DFT results

GGA-PBE predicts that the (110) surface of BTaO4 [I41/amd] (13.2 Å film) (remark: doubtful: it includes the strain energy of another functional's geometry) has a surface energy of 1.40 J m⁻².

GGA-PBE gives the (110) facet of tetragonal Ti-Co-Ni-Al compound TiCoNiAl [P4mm] (6.3 Å film) a surface energy of 1.60 J m⁻².

LDA gives the (010) facet of monoclinic Co2AsSb [Cm] (11.0 Å film) (remark: doubtful: it includes the strain energy of another functional's geometry) a surface energy of 1.56 J m⁻².

MACE-MPA-0 (machine-learned potential) predicts that the (110) facet of monoclinic hafnium titanate (HfTiO4) [C2/m] (10.9 Å film) has a surface energy of 0.57 J m⁻².